{"formula": "SrLa₄Y₃Se₈ (strontium lanthanum yttrium selenide)", "sg": "R3̄m, No. 166", "xc": "r2SCAN+rVV10", "lightness in the CIE L*a*b* color space": 62, "a* (CIELAB colour)": 1, "CIELAB b* (+ yellow, − blue)": 38, "C*": 38}
{"formula": "Fr₂LiCmBr₆", "sg": "Fm3̄m, No. 225", "xc": "r2SCAN+rVV10", "Cm magnetic moment [μ_B]": 6.73}
{"formula": "W₃Te₄ (tungsten telluride)", "sg": "R3̄, No. 148", "xc": "HSE06", "calculated energy gap [eV]": 0.00}
{"formula": "C₁₈H₂₂Br₄Hg₂S₂", "sg": "P1̄, No. 2", "xc": "r2SCAN+rVV10", "me* at 2° from a [m0]": 2.6, "electron effective mass at 15° from the normal to the ab plane [m0]": 17, "effective electron mass at 5° to the b* axis [m0]": 26}
{"formula": "Tl₂BiCuCl₆ (thallium bismuth copper chloride)", "sg": "I4mm, No. 107", "xc": "r2SCAN+rVV10", "distance to the convex hull [meV per atom]": 54, "cohesive energy per atom [eV per atom]": 3.02, "crystal density [g/cm³]": 5.49, "energy of formation including the spin-orbit interaction [eV per atom]": -1.020}
{"formula": "K₃AgHg₂F₉ (potassium silver mercury fluoride)", "sg": "P3̄m1, No. 164", "xc": "r2SCAN", "magnetization M [μ_B/atom]": 0.00}
{"formula": "Sr3MgIrO6", "sg": "R-3c", "xc": "r2SCAN", "mean Sr Bader volume [Å^3]": 16.0, "mean Mg Bader volume [Å^3]": 5.1, "mean Ir Bader volume [Å^3]": 11.8, "mean O Bader volume [Å^3]": 14.0}
{"formula": "K₂NaAg₃(CN)₆", "sg": "P3̄1m, No. 162", "xc": "r2SCAN", "average net Bader charge per K atom [e]": 0.88, "average net Bader charge per Na atom [e]": 0.90, "average net Bader charge per Ag atom [e]": 0.46, "average net Bader charge per C atom [e]": 0.82, "average net Bader charge per N atom [e]": -1.50}